Calculated properties

dimerized Si(100) (2×1) with a single Br chemisorbed on every dimer atom, one impact of a neutral 25 eV Ar atom, incident along the normal, aimed at a point 0.1 Å from the middle of the widest gap between the top atoms, on a line that passes 1.90 Å from Si 1.2 Å below the top and 0.15 Å from Si 2.5 Å below the top, slab at 0 K / RPBE on r2SCAN geometries (remark: not checked against measurements; the slab is thin for this impact; not converged with the k-mesh; one trajectory, not a mean) / ΔE_final of the relaxed Ar-holding slab and everything that left it, at rest, relative to the untouched slab plus free Ar 11.07 eV